gas-phase dissociation SiCl(NMe2)2⁺ → SiCl(NMe2) + NMe2⁺ (rearranged) by ωB97M-V//ωB97X-D3(BJ) (remark: not checked against measurements) => E_diss at 0 K 1.87 eV
anatase TiO2 (I41/amd) with H on 0.781% of the O sites (4.6×10²⁰ cm⁻³), periodic array of neutral dopants, at the undoped r2SCAN lattice, no spin-orbit coupling by LAK on r²SCAN geometries (remark: not checked against measurements) => Ω_cell × rms electron–dopant matrix element Mkk′ for k and k′ 0.66 Å⁻¹ apart at 0.12 eV from the band edge 9 eV Å³
amorphous 5:1:3 indium-gallium-zinc oxide, O atom (bonded to 2 In and 2 Zn; 3.07 Å from the defect) at interstitial H (charge +1; as a hydroxyl; nearest metals In at 2.5 Å, In at 2.6 Å, Zn at 2.6 Å, In at 2.7 Å and Zn at 2.7 Å) by r²SCAN (remark: not checked against measurements; a learned potential made the glass; without the cell's charged background, about 0.2 eV higher per unit of positive charge; with the core hole its sign may differ) => initial-state contribution to the O 1s binding energy shift from the average over O atoms in the defect-free film 0.21 eV, O 1s binding energy shift without final-state effects, relative to the same atom in the absence of the defect -0.21 eV
an O vacancy with added 2 H near the interface of amorphous La2O3 on amorphous SiO2, 6.0 Å into the amorphous SiO2 from interface 1 by HISS (remark: one site in one model; the passivant doesn't stay bonded at the defect; includes a wider rearrangement of the stack; an unsure charge correction; the same calculation in HSE06 missed its lab check) => E(+4/0) − EV, with EV of amorphous La₂O₃ 1.25 eV
amorphous Ga2O3, O atom (neighbours Ga at 1.86 Å (which has 4 O), Ga at 1.92 Å (5 O), Ga at 1.98 Å (6 O)), defect-free, quenched sample 8, 1 eV broadening, energy scale calibrated to ZnO's measured peak by LAK with a full core hole on r²SCAN geometries (remark: such values missed their lab check; a learned potential made the glass) => O K-edge absorption onset at a cross section of 0.25 Mb 532.28 eV, centroid energy of the O K-edge absorption spectrum between 528 and 548 eV 539.02 eV, O K-edge XANES peak energy (peak 1 of 2) 534.1 eV, photon energy of O K-edge absorption peak 2 of 2 540.2 eV
gas-phase reaction W(CO)5(PH3) → W(CO)5 + PH3 by ωB97M-V//PBE0-D3(BJ) (remark: this method missed its lab check) => ΔG_rxn at 700 K and 1 bar 56 kJ mol⁻¹
aluminium arsenide, vacancy–silicon defect pair (V_As–Si_Al), most stable geometry for each charge state by HSE06 (remark: it may have changed its form; not checked against measurements) => change in defect formation energy at -2% biaxial strain in the (001) plane, most favorable orientation, charge state 0 -604 meV, formation energy at -1% strain under [110] uniaxial stress relative to the unstrained crystal, charge state 0, energetically most favourable orientation -163 meV
Ta(CH₃OH)(CH₃O)(NH₂)* decomposition to Ta(CH₃O)(NH₂)* and CH₃OH* over the N-terminated (101̄1) facet of epsilon-TaN by rev-vdW-DF2 (remark: this method missed its lab check) => activation barrier relative to the adsorbed reactant 0.61 eV
amorphous InGaZnO4 with 6.9 OH per nm², band of the O-H stretch of hydrogen-bonded OH bonded to Ga and In (the lower in wavenumber of 2 such; one mode per cell) at the reacting site after the step O-H* + WF6 → O-WF5* + HF, 1.2 nm² cell by r²SCAN+rVV10 (remark: not checked against measurements; one small patch, and a learned potential made the glass; the product may have lower forms) => surface-normal component of the infrared intensity per cell 14 km/mol
cassiterite (stannic oxide), cobalt dopant on a tin site, spin state with total moment 2 μB for defect charge +1 and 1 μB for defect charge 0 by r²SCAN (remark: the spin is unsure; one charge would lose its carrier to a band; from an extrapolated curve; such values missed their lab check) => Franck–Condon energy EFC in final charge state +1, from the ground-state geometry of initial charge state 0 0.51 eV, Huang–Rhys S of the final charge state +1 after a vertical transition at the geometry of charge state 0 10
a single Nb adatom at a B step (with a triangular microfacet) of Rh(111) by transition-state theory on RPBE with PBEsol's prefactor (remark: the same calculation in r2SCAN+rVV10 missed its lab check on barriers; the adatom is metastable, as it's lower once it enters or rearranges the surface) => periphery-diffusion hopping rate per path along the foot of the step at 25 °C 1.6e+06 s⁻¹, periphery-diffusion hopping rate per path along the foot of the step at 100 °C 2.5e+07 s⁻¹, periphery-diffusion hopping rate per path along the foot of the step at 250 °C 5.8e+08 s⁻¹, periphery-diffusion hopping rate per path along the foot of the step at 400 °C 3.3e+09 s⁻¹
gaseous Au(NH3), name: amminegold by G0W0@ωB97X-D3(BJ)//ωB97X-D3(BJ) (remark: not checked against measurements) => IE of occupied level 1, numbered from the top with degenerate levels merged 6.8 eV, IE of occupied level 2, numbered from the top with degenerate levels merged 8.9 eV, IE of occupied level 3, numbered from the top with degenerate levels merged 9.6 eV, IE of occupied level 4, numbered from the top with degenerate levels merged 9.8 eV, IE of occupied level 5, numbered from the top with degenerate levels merged 10.0 eV, IE of occupied level 6, numbered from the top with degenerate levels merged 13.0 eV
Co (space group Fm-3m), (553) surface, unreconstructed, vicinal to (111) by RPBE on rescaled PBEsol geometries (remark: not checked against measurements) => work function φ 4.51 eV; vs expt.: Co (fcc, Fm-3m): work function = 5 eV
densified amorphous SiO2, reaction Si-O + NH3 → Si-NH2 + H-O of one molecule with one Si-O bond, at one 1.64 Å bond picked for a low transition state, with the attacked Si bonded to 4 O, and the leaving O to 2 Si at an angle of 122° to the bond by PBE0-D3(BJ) on r²SCAN+rVV10 geometries (remark: the same calculation in r2SCAN+rVV10 missed its lab check on reaction energies; the glass is a bond-switching model) => ΔE_rxn (vs. free molecule + empty glass, negative = favourable) -0.07 eV
cubic Y2O3 (space group Ia-3), Ca on Y's site next to N on O's site, charge +2, spin 1, on the Y site with 6 O at a mean 2.28 Å, about C1 symmetry, nucleus: Y with 6 O at 2.13 to 2.62 Å, 3.37 Å from the atom with the most spin by DD-PBE0 on HSE06 geometries => atomic spin population (Voronoi partitioning) 0.006 electrons
reaction of SiF₃–OSi(OH)₃ (model compound for SiO₂) with H₃PO₄ and the H₃O⁺ ion that cleaves the Si–O linkage in water, associative mechanism, 3 additional explicit waters, preformed etchant complex at 1 mol/L by ωB97M-V/SMD//B3LYP-D4 (remark: this method missed its lab check) => contribution of the gas-phase electronic energy to Δ‡G at T = 25 °C 11.6 kJ mol⁻¹, implicit solvation term in ΔG‡ (25 °C) -38.5 kJ mol⁻¹, zero-point correction to the Gibbs free energy barrier at 25 °C 18.7 kJ mol⁻¹, thermal enthalpy contribution to the Gibbs free energy of activation at 25 °C -6.0 kJ mol⁻¹
isolated neutral Al–Os diatomic system, lowest-energy state found, zero impact parameter, as a function of c.m. collision energy by scalar-relativistic CCSD(T) (remark: not checked against measurements; lacks spin-orbit coupling, which matters here) => distance of closest approach at 30 eV 1.298 Å, distance of closest approach at 100 eV 1.027 Å
antimony tritelluride, Te primary knock-on atom (PKA), tetradymite structure, recoiling atom with 3 Sb bonds, 140-atom supercell, 0 K, at the r2SCAN+rVV10 lattice, PKA moving along [0.93 -1 0.07 0.06], 19° from the nearest bond, trajectory line 1.0 Å from the Sb atom 2.8 Å ahead, single trajectory, PKA energy 18.8 eV by r²SCAN molecular dynamics => elapsed time t at peak PE 256.4 fs, distance of the primary knock-on atom (PKA) from its initial position when the potential energy is highest 3.75 Å, closest approach between any two antimony atoms in the cell 2.93 Å, minimum Sb–Te distance reached in the cell 2.01 Å, closest approach between any two tellurium atoms in the cell 2.53 Å
O at the coincidence interface of Ir(111) with N-terminated WC-type TaN(0001), one solute atom per 1.02 nm², matched at 16:13 surface cells, rotated by 13.9°, TaN strained by 2.7% and 2.7% by RPBE (remark: the same calculation in r2SCAN missed its lab check; an idealized interface, with no sites tried inside the TaN; on the faces it's nearly two separate defects; the fracture surfaces are metastable) => free-surface minus interface segregation energy per solute atom (Rice-Wang, negative = embrittling), with the solute on the Ir fracture surface -1.75 eV
amorphous 1:4:1 indium-gallium-zinc oxide, O atom (bonded to 2 Ga and 2 Zn at 1.89 to 2.20 Å), quenched, defect-free, sample ID 8 by HSE06 on r²SCAN geometries (remark: such values missed their lab check; a learned potential made the glass) => ¹⁷O quadrupole coupling constant (C_Q) -1.65 MHz
gas-phase ligand exchange CuCl + Si(CH3)3(N(CH3)2) → Cu(N(CH3)2) + SiCl(CH3)3 by collision-limit rate theory on PBE0-D3(BJ)//ωB97X-D3(BJ) (remark: not checked against measurements; no saddle was found, and the real rate may be far lower; the pair may be trapped as a complex) => upper bound on log10 k_HPL at 100 °C (k in cm³/molecule/s) -21.1, upper bound on log10 k_HPL at 200 °C (k in cm³/molecule/s) -18.4, upper bound on log10 k_HPL at 300 °C (k in cm³/molecule/s) -16.7, upper bound on log10 k_HPL at 400 °C (k in cm³/molecule/s) -15.4
amorphous In-Ga-O with In:Ga = 2:1, O atom (bonded to 1 In and 2 Ga at 1.85 to 2.26 Å), quenched, defect-free, sample ID 3 by HSE06 on r²SCAN geometries (remark: such values missed their lab check; a learned potential made the glass) => ¹⁷O quadrupole coupling constant (C_Q) 3.16 MHz
RhH₂Cl···AlH₂Cl product complex formed by gas-phase ligand exchange between RhHCl₂ and AlH₃, in the S = 1 spin state by PW6B95-D3(BJ)//ωB97X-D3(BJ) (remark: not checked against measurements) => enthalpy at 298 K with respect to the infinitely separated reactants -215.8 kJ mol⁻¹
tungsten monocarbide (space group P6̄m2, hexagonal), freestanding 1.28 nm (0001) film, thickness 9 atomic layers, two W-terminated surfaces, plus an ordered top-side Cl adlayer, areal density 6.8 at./nm² by r²SCAN (remark: this method missed its lab check on elements' work functions) => (Φ_top + Φ_bottom)/2 4.27 eV
W(110) with an adatom, reaction W(CO)2* + CO(g) → W(CO)3* at the added W atom (originally bonded to 4 W), 1.77 nm² cell by RPBE//r²SCAN+rVV10 (remark: not checked against measurements; a state may be metastable) => reaction energy of the ligand's uptake -1.42 eV
OH-terminated anatase TiO₂(001) (4.7 terminal OH nm⁻²), C atom (in C7H20NSi, which has no bond to the surface; bonded to 3 H and Si; C-Si 1.87 Å) of reacted SiMe3(NEt2) (turned into C7H20NSi (with H from the slab, with no bond to the surface)), surface coverage 0.78 nm⁻² by r²SCAN ΔSCF on r²SCAN+rVV10 geometries (remark: not checked against measurements; the real surface's full reconstruction is left out; other products may be lower) => core-level C 1s binding-energy shift (relative to C bonded to 3 H and Si in gaseous SiMe3(NEt2)) 1.39 eV, initial-state part of the C 1s shift (relative to C bonded to 3 H and Si in gaseous SiMe3(NEt2)) 2.15 eV, final-state (screening) part of the C 1s shift (relative to C bonded to 3 H and Si in gaseous SiMe3(NEt2)) -0.76 eV
Ge(001)-(2×1):Cl, reaction SiH2Cl2(g) + Cl* → H* + SiHCl3(g) (exchange with a surface group; the two bonds swap partners) at a surface Ge atom, 2.56 nm² supercell by ωB97M-V//r²SCAN+rVV10 (remark: not checked against measurements) => activation barrier relative to the adsorbed state 1.42 eV, apparent activation energy (TS relative to the separated reactants) 1.14 eV, backward barrier from the adsorbed products 1.75 eV, overall reaction barrier, maximum energy rise from any state to a subsequent state, including product desorption 1.42 eV
indium(III) phosphide (space group F4̄3m, cubic), P primary knock-on atom (PKA), 4-fold coordinated by In, 144 atoms in the cell, 0 K, knock-on direction ≈3° from [1̄1̄1̄] and 3° from an outward bond vector, In atom 2.5 Å ahead and 0.1 Å off that line by r²SCAN molecular dynamics => peak displacement of the struck atom (6.91 eV recoil) 2.01 Å, peak displacement of the struck atom (8.29 eV recoil) 2.17 Å, peak displacement of the struck atom (9.95 eV recoil) 2.34 Å, peak displacement of the struck atom (11.9 eV recoil) 2.52 Å, peak displacement of the struck atom (14.3 eV recoil) 2.78 Å, peak displacement of the struck atom (15.7 eV recoil) 2.93 Å
H interstitial near the Si(111) interface with Si₃N₄, 0.9 Å into the amorphous Si3N4 from interface 1, bonded to 1 N at charge +1, bonded to 1 N at charge -1, Fermi level at the VBM of Si, against H2 molecules by HSE06 (remark: one site in one model; the H stays a proton, with its electrons on the stack's own atoms; not checked against measurements) => formation energy (q = 0) 0.70 eV, formation energy (q = -1) 1.72 eV
amorphous 3:1:1 indium-gallium-zinc oxide, In atom (with a share of the trapped electrons; neighbours O at 2.06, 2.20, 2.27 and 2.40 Å; nearest metal Zn at 2.57 Å; 1.93 Å from the defect) at an O vacancy (charge 0; the missing O was bonded to 2 In and 2 Zn; nearest metals Zn at 1.5 Å, In at 1.9 Å, In at 2.3 Å, Zn at 2.3 Å and Zn at 3.5 Å) by r²SCAN ΔSCF (remark: not checked against measurements; a learned potential made the glass; it may ionize in a larger cell) => core-electron binding energy shift ΔCEBE of In 3d from the In mean in the defect-free film -0.44 eV
ferroelectric Pca2_1 Hf₀.₅Zr₀.₅O₂(001) film sandwiched between Ti-terminated TiN(111) electrodes under short-circuit conditions, 8 cation planes thick, ordered alloy, rock-salt TiN strained to fit the film, abrupt single-domain model, polarization counted from cubic fluorite, with Ru in place of the metal of the electrode's first plane at its top interface, polarized away from the top interface, planes counted from the interface that the polarization points away from by r²SCAN+rVV10 (remark: not checked against measurements; the film became distorted at an interface) => average atoms-in-molecules (AIM) charge per cation in cation layer 1 2.49 e, average atoms-in-molecules (AIM) charge per cation in cation layer 2 2.67 e, average atoms-in-molecules (AIM) charge per cation in cation layer 3 2.67 e, average atoms-in-molecules (AIM) charge per cation in cation layer 4 2.67 e, average atoms-in-molecules (AIM) charge per cation in cation layer 5 2.67 e, average atoms-in-molecules (AIM) charge per cation in cation layer 6 2.64 e
hafnium zirconate (space group Pc, monoclinic), yttrium dopant on a zirconium site, spin state with total moment 1 μB for defect charge 0 and 0 μB for defect charge -1 by HISS (remark: the same atoms are lower as another defect) => generalized coordinate change ΔQ, charge states 0/-1 3.32 amu^½ Å, peak atomic displacement for the 0/-1 charge-state pair 0.17 Å